Calculated properties

CdH2O2, N substituting for O in a sheet, 1 in 14 / r2SCAN meta-GGA / highest spin magnetic moment among all atomic sites 0.504 μ_B
LaOH in P4/nmm, N on the O site, 1 in every 8 substituted / DFT (PBE) / highest spin magnetic moment among all atomic sites 0.579 μ_B